{"formula": "LiAlTe2", "sg": "I-42d", "xc": "r2SCAN with independent particles and HSE06's gap, at long wavelengths", "static birefringence Δn (IPA)": 0.012, "index of refraction n(λ → ∞) at the independent-particle level": 2.40}
{"formula": "Pt₂Te₃", "sg": "R3̄m, no. 166", "xc": "a sum over the Fermi surface (r2SCAN on LDA's structure, without spin-orbit coupling)", "directionally averaged Drude plasma energy [eV]": 3.92, "ħω_p (minimum over directions) [eV]": 2.59, "plasma frequency maximized over polarization directions [eV]": 4.44, "a-axis plasma energy ħω_p [eV]": 4.44, "intraband plasma frequency for b-axis polarisation [eV]": 4.44, "plasma energy along the c direction [eV]": 2.59}
{"formula": "Cu₃Mn₃Te₈", "sg": "R3̄m, no. 166", "xc": "r²SCAN", "magnetic moment per atom [μB/atom]": 0.72}
{"formula": "scheelite-type calcium molybdate", "sg": "I4₁/a, no. 88", "xc": "Boltzmann equation in the hybrid HSE06", "fractional contribution of the wave-like channel to κ_ph at T = 300 K (BTE, HSE06 force constants) [%]": 12.89, "ratio of κ_L along the most conductive direction to that along the least conductive at 300 K (Boltzmann transport, HSE06)": 1.12, "LTC in the most thermally resistive direction at 300 K from the phonon Boltzmann equation at the HSE06 level [W/m-K]": 2.68, "mean relative phonon linewidth at 300 K (BTE, HSE06) [%]": 2.78, "Tr(κ_ph)/3 at 300 K at the HSE06 level [W/m-K]": 2.9, "experiment": "thermal conductivity 0.04 W/(cm K) (scheelite, single crystal)"}
{"formula": "C15 TiCo2", "sg": "Fd-3m", "xc": "r²SCAN", "calculated band gap [eV]": 0.00}
{"formula": "GeNi₇", "sg": "Fm3̄m, no. 225", "xc": "GGA-PBEsol", "maximum local magnetic moment [Bohr magnetons]": 0.56, "saturation magnetisation μ_0M_s [T]": 0.34, "absolute spin polarisation at the Fermi level [%]": 73, "magnetic energy difference ΔE = E_other − E_FM (lowest-energy other order) [meV per magnetic atom]": 12}
{"formula": "O₈SiTi₃", "sg": "P4̄3m, no. 215", "xc": "Boltzmann equation in r2SCAN", "wave-like tunneling fraction of the lattice thermal conductivity at 300 K from the Boltzmann transport equation with r2SCAN [%]": 27.11, "lattice thermal conductivity anisotropy ratio κ_max/κ_min at 300 K (BTE, r2SCAN)": 1.00, "smallest principal value of the lattice thermal conductivity tensor at 300 K calculated with the r²SCAN functional [W/m-K]": 3.69, "⟨Γ/ω⟩ (phonon BTE, r2SCAN, 300 K) [%]": 4.63, "r2SCAN BTE lattice thermal conductivity at 300 K, averaged over x, y and z [W/m-K]": 3.69}
{"formula": "NiInF6", "sg": "P-1", "xc": "r²SCAN", "magnetic moment per atom [μB/atom]": 0.12}